Simulation summary

r2SCAN meta-GGA gives Ag$_2$HgS$_4$Si (space group Pc) a modulus of rigidity of 16 GPa and a Young's modulus of 43 GPa.
r2SCAN meta-GGA gives BiNb$_3$O$_{10}$ (bismuth niobium oxide) (space group P$\bar{1}$) a modulus of rigidity of 62 GPa and a Young's modulus of 158 GPa.
r2SCAN meta-GGA gives Lu3Sc2Ga3O12 (space group Ia-3d) a modulus of rigidity of 81 GPa and a Young's modulus of 211 GPa.
r2SCAN meta-GGA predicts that Gd12Al12O35 (space group P1) has a modulus of rigidity of 119 GPa and a Young's modulus of 297 GPa.